First-principles data

- ReP3 in Pnma: HSE06 + spin-orbit coupling intrinsic carrier concentration at 300 K 4.8e+15 cm^-3, intrinsic carrier concentration at 600 K 9.1e+17 cm^-3, intrinsic carrier concentration at 900 K 8.8e+18 cm^-3
- Ga2CuAgTe2Se2 in #5: HSE06 + spin-orbit coupling intrinsic carrier concentration at 600 K 3.2e+14 cm^-3, intrinsic carrier concentration at 900 K 2.3e+16 cm^-3
- Ag2GeTe2Se in Cmc21: HSE06 + spin-orbit coupling intrinsic carrier concentration at 300 K 2.8e+14 cm^-3, intrinsic carrier concentration at 600 K 1.5e+17 cm^-3, intrinsic carrier concentration at 900 K 2e+18 cm^-3
- YSbS3 in #11: r2SCAN + spin-orbit coupling (remark: The undoped crystal's own electrons and holes change the coefficient by 10 μV/K or more up to 10¹⁸ per cm³ at 900 K, and the second set's often at heavier doping and lower temperature too. Those values hang on the gap, and on giving electrons and holes the same relaxation time. r2SCAN usually makes a gap too narrow. HSE06 gives these bands a gap of 1.36 eV) intrinsic carrier concentration at 600 K 8e+15 cm^-3, intrinsic carrier concentration at 900 K 3.8e+17 cm^-3